Compound	Symmetry	Case	Method	Remark	E_surf [J/m^2]
Nb3B2	P4/mbm	(100) surface, 9.3 Å film	DFT (PBEsol)	doubtful: it includes the strain energy of another functional's geometry	3.4